Mo(110)-(2×1) with 0.5 ML of O in threefold hollow sites, C atom (bonded to H, C and N; one of 2 alike) of intact adsorbed imidazole, adsorbed at an areal density of 0.89/nm² by r2SCAN ΔSCF on r2SCAN+rVV10 geometries (remark: not checked against measurements; at best metastable, as a reacted form is lower) → core-level C 1s binding-energy shift (relative to C bonded to H, C and N in gaseous imidazole, 1.37 and 1.37 Å from its heavy neighbours, after adding the adsorbate-free surface's work function) -0.13 eV, initial-state part of the C 1s shift (relative to C bonded to H, C and N in gaseous imidazole, 1.37 and 1.37 Å from its heavy neighbours, after adding the adsorbate-free surface's work function) 2.47 eV, final-state (screening) part of the C 1s shift (relative to C bonded to H, C and N in gaseous imidazole, 1.37 and 1.37 Å from its heavy neighbours, after adding the adsorbate-free surface's work function) -2.60 eV
bare Cu(111), C atom (bonded to H and 2 N; C-N 1.32 to 1.34 Å) of intact adsorbed 1,2,4-triazole, coverage 1.14 per nm² by PBEsol ΔSCF on r2SCAN+rVV10 geometries (remark: not checked against measurements; a charge-transfer final state, so the main line may lie higher) → core-level C 1s binding-energy shift (relative to C bonded to H and 2 N in gaseous triazole, 1.32 and 1.34 Å from its heavy neighbours, after adding the adsorbate-free surface's work function) -1.36 eV
amorphous SiO₂ bearing 4.1 OH groups per square nanometer, C atom (in C2H4; bonded to 2 H and C, and to O of the surface) of reacted C2H4 (inserted into a surface Si-O bond), adsorbed at an areal density of 0.69/nm² by HSE06 ΔSCF on r2SCAN+rVV10 geometries (remark: not checked against measurements; one small patch, and a learned potential made the glass; the surface is metastable, as it has a lower form; other products may be lower) → core-level C 1s binding-energy shift (relative to C bonded to 2 H and C in gaseous C2H4) 1.69 eV
bare Si(100), with buckled dimers (p(2×2)), C atom (bonded to 3 H and C; one of 2 alike) of intact adsorbed acetone, coverage 0.85 per nm² by r2SCAN ΔSCF on r2SCAN+rVV10 geometries (remark: not checked against measurements) → core-level C 1s binding-energy shift (relative to C bonded to 3 H and C in gaseous acetone) -1.66 eV, initial-state part of the C 1s shift (relative to C bonded to 3 H and C in gaseous acetone) 0.25 eV, final-state (screening) part of the C 1s shift (relative to C bonded to 3 H and C in gaseous acetone) -1.91 eV
clean W(110), C atom (in C6H15NSi; bonded to 3 H and C; one of 3 alike) of reacted SiH3(NiPr2) (split into C6H16NSi (on W) and H (on W)), adsorbed at an areal density of 0.88/nm² by RPBE ΔSCF on r2SCAN+rVV10 geometries (remark: not checked against measurements; other products may be lower; the hole is probably overscreened in this small cell; a charge-transfer final state, so the main line may lie higher) → core-level C 1s binding-energy shift (relative to C bonded to 3 H and C in gaseous SiH3(NiPr2), after adding the adsorbate-free surface's work function) -0.38 eV
β-Si3N4(0001) with 6.0 NH2 and 6.0 NH per nm², C atom (in C13H17HfO; bonded to 3 C and Hf; one of 2 alike) of the adsorbed product of the step N-H* + Hf(MeCp)2Me(OMe) → N-Hf(MeCp)2(OMe)* + CH4, coverage 0.67 per nm² by PBEsol ΔSCF on r2SCAN+rVV10 geometries (remark: not checked against measurements; the product may have lower forms) → core-level C 1s binding-energy shift (relative to C bonded to 3 C and Hf in gaseous Hf(MeCp)2Me(OMe)) -0.94 eV
Ru(0001)-(2×2) with 0.25 ML of O in hcp sites, C atom (bonded to H, O and 2 C) of intact adsorbed AlMe2(OiPr), adsorbed at an areal density of 0.99/nm² by RPBE ΔSCF on r2SCAN+rVV10 geometries (remark: not checked against measurements) → core-level C 1s binding-energy shift (relative to C bonded to H, O and 2 C in gaseous AlMe2(OiPr), after adding the adsorbate-free surface's work function) -1.28 eV
bare TiN(100), C atom (bonded to H and 2 C) of intact adsorbed acetylacetone (enol), coverage 0.86 per nm² by r2SCAN ΔSCF on r2SCAN+rVV10 geometries (remark: not checked against measurements) → core-level C 1s binding-energy shift (relative to C bonded to H and 2 C in gaseous Hacac, after adding the adsorbate-free surface's work function) -2.89 eV, initial-state part of the C 1s shift (relative to C bonded to H and 2 C in gaseous Hacac, after adding the adsorbate-free surface's work function) -0.43 eV, final-state (screening) part of the C 1s shift (relative to C bonded to H and 2 C in gaseous Hacac, after adding the adsorbate-free surface's work function) -2.46 eV
clean (110)-oriented NiAl surface, C atom (bonded to 3 H and Si; one of 3 alike) of intact adsorbed SiMe3F, adsorbed at an areal density of 1.08/nm² by r2SCAN ΔSCF on r2SCAN+rVV10 geometries (remark: not checked against measurements; the hole is probably overscreened in this small cell) → core-level C 1s binding-energy shift (relative to C bonded to 3 H and Si in gaseous SiMe3F, after adding the adsorbate-free surface's work function) -0.42 eV, final-state (screening) part of the C 1s shift (relative to C bonded to 3 H and Si in gaseous SiMe3F, after adding the adsorbate-free surface's work function) -1.55 eV
amorphous InGaZnO₄ bearing 6.9 OH groups per square nanometer, C atom (bonded to 3 H and C; one of 2 alike) of intact adsorbed iPrOH, adsorbed at an areal density of 0.86/nm² by HSE06 ΔSCF on r2SCAN+rVV10 geometries (remark: not checked against measurements; one small patch, and a learned potential made the glass; the surface is metastable, as it has a lower form) → core-level C 1s binding-energy shift (relative to C bonded to 3 H and C in gaseous iPrOH) -0.35 eV
hydroxylated hexagonal La₂O₃(0001) (10.0 OH/nm²), C atom (in C9H17N2Zr; bonded to 3 H and N; one of 4 alike) of the adsorbed product of the step O-H* + ZrCp(NMe2)3 → O-Zr(C5H5)(NMe2)2* + HNMe2, adsorbed at an areal density of 0.83/nm² by PBEsol ΔSCF on r2SCAN+rVV10 geometries (remark: not checked against measurements; one of several forms of this termination; the surface is metastable, as it has a lower form; the product may have lower forms; a little less sure, as it converged slowly) → core-level C 1s binding-energy shift (relative to C bonded to 3 H and N in gaseous ZrCp(NMe2)3) -1.82 eV
a-Al₂O₃ with F coverage of 7.2 nm⁻², C atom (bonded to H and 2 C) of intact adsorbed acetylacetone (enol), adsorbed at an areal density of 0.90/nm² by HSE06 ΔSCF on r2SCAN+rVV10 geometries (remark: not checked against measurements; one small patch, and a learned potential made the glass; the surface is metastable, as it has a lower form) → core-level C 1s binding-energy shift (relative to C bonded to H and 2 C in gaseous Hacac) 1.03 eV
clean Co(0001), C atom (in C5MoO5; bonded to O and Mo, and to Co of the surface) of reacted Mo(CO)6 (split into C5MoO5 (on Co) and CO (on Co)), adsorbed at an areal density of 1.19/nm² by r2SCAN ΔSCF on r2SCAN+rVV10 geometries (remark: not checked against measurements; other products may be lower) → core-level C 1s binding-energy shift (relative to C bonded to O and Mo in gaseous hexacarbonylmolybdenum, after adding the adsorbate-free surface's work function) -2.77 eV, initial-state part of the C 1s shift (relative to C bonded to O and Mo in gaseous hexacarbonylmolybdenum, after adding the adsorbate-free surface's work function) 0.12 eV, final-state (screening) part of the C 1s shift (relative to C bonded to O and Mo in gaseous hexacarbonylmolybdenum, after adding the adsorbate-free surface's work function) -2.89 eV
4H-SiC (P63mc), interstitial O, 4H polytype, charge -2, atom: C with 4 Si at 1.82 to 1.95 Å and 1 O at 2.31 Å, 2.3 Å from the defect by r2SCAN ΔSCF (remark: such values missed their lab check) → core-level C 1s binding-energy shift (relative to the same site in the perfect crystal) -1.41 eV, core-level C 1s binding-energy shift (relative to the mean over C's sites in the perfect crystal) -1.39 eV, initial-state part of the C 1s shift (relative to the same site in the perfect crystal) -1.38 eV, final-state (screening) part of the C 1s shift (relative to the same site in the perfect crystal) -0.03 eV
clean (110)-oriented RuAl surface, C atom (in C4H10AlO; bonded to 3 H and C; one of 2 alike) of reacted AlMe2(OiPr) (split into C4H10AlO (on Al and Ru) and CH3 (on Ru)), adsorbed at an areal density of 1.00/nm² by PBEsol ΔSCF on r2SCAN+rVV10 geometries (remark: not checked against measurements; other products may be lower) → core-level C 1s binding-energy shift (relative to C bonded to 3 H and C in gaseous AlMe2(OiPr), after adding the adsorbate-free surface's work function) -0.88 eV
C (Fd-3m), Ge on C's site next to interstitial H, charge +1, atom: C with 3 C at 1.51 to 1.52 Å and 1 Ge at 1.77 Å, 1.8 Å from the defect by PBEsol ΔSCF on r2SCAN geometries (remark: such values missed their lab check) → core-level C 1s binding-energy shift (relative to the perfect crystal) -0.36 eV